Computed values

CdSb2 (I4122)
functional: DFT-r2SCAN
lattice constant a: 8.716 Å
lattice constant c: 5.074 Å

As₃GaIn₂ (No. 6)
functional: DFT-r2SCAN
lattice constant a: 7.307 Å
lattice constant b: 4.213 Å
lattice constant c: 10.32 Å